Calculated properties

* cubic diamond (carbon), $\mathrm{P_{i}}$ center: HSE (remark: a lower state may be missing; the host's gap may be too narrow; this method missed its lab check) charge-state transition level (+/0) referenced to the VBM 1.58 eV, donor ionization energy (+/0) 3.72 eV, acceptor ionization energy (0/-) 4.11 eV, charge-state transition level (0/-) under the CBM 1.18 eV
* 2H-MoS2 (P63/mmc), Ca on Mo's site: HSE acceptor ionization energy (0/-) 0.13 eV, charge-state transition level (0/-) under the CBM 1.32 eV
* gallium nitride, $\mathrm{Mo_{i}}$ center, total magnetic moment 3 μB for q = +3 and 2 μB for q = +2: HISS (remark: this method missed its lab check) charge-state transition level (3+/2+) referenced to the VBM 1.96 eV, charge-state transition level (3+/2+) under the CBM 2.09 eV
* N_O in amorphous Ga-Zn oxide (Ga:Zn = 5:1), O site, first coordination shell in the undefected structure: 3 Ga at 1.83, 1.86, 1.93 Å: r²SCAN (remark: a learned potential made the glass; not checked against measurements, and a related check on crystals missed; one site in one model; includes a lasting rearrangement of the glass) charge-state transition level (+/-) referenced to the VBM 0.93 eV